Sr2AgAuSb2 (strontium silver gold antimonide) (No. 187)
functional: r²SCAN+rVV10
field gradient Vzz (Au): 38.0 ×10²¹ V/m²
field gradient's asymmetry (Au): 0.00
quadrupole coupling size (Au): 502 MHz
highest NQR line (Au): 251 MHz

Pd6PtAu3 (Pbam)
functional: r2SCAN
field gradient Vzz (Pt): -5.07 ×10²¹ V/m²
field gradient's asymmetry (Pt): 0.43